Within RPA, on RPBE's structures, a (0001) slab of cobalt gallium germanide Co2GaGe2 [P-3m1] (sites: 1) is found to have an adsorption energy of C in the RPA of 2.70 eV. Within RPA, on RPBE's structures, a (112) slab of intermetallic Ni2CuZn [P4/mmm] (sites: 1) is found to have an adsorption energy of C in the RPA of 1.54 eV, an adsorption energy of O in the RPA of -0.14 eV and an adsorption energy of C less that of O in the RPA of 1.68 eV.